According to DFT-HSE06, B on the N site in c-boron nitride (charge +3, spin 1/2, about C1 symmetry, nucleus: B with 4 N at 1.54 to 1.55 Å, 3.53 Å from the atom with the most spin) (remark: this charge is never the stable one) has a C<sub>Q</sub>(¹¹B) of 0.65 MHz, a η<sub>EFG</sub> of 0.14, a local spin population from Voronoi analysis of 0.029 electrons, a local s-channel spin population (PAW-sphere projection) of 0.004 electrons and a l = 1 component of the spin population in the atom's PAW sphere of 0.022 electrons.